CsInO2 (cesium indium oxide) (space group I-42d) was studied in r2SCAN, where its D_calc equals 5.52 g/cm^3, its E_hull (compound itself excluded from the hull) equals 2 meV atom⁻¹ and its cohesive energy (E_coh) equals 3.87 eV per atom.
Within r2SCAN, lanthanum oxysulfate (space group C2/c) is found to have a D_calc of 5.44 g/cm^3 and a cohesive energy (E_coh) of 6.05 eV per atom. Measurements on it find a density of 5.58 g/cm³ (X-ray density).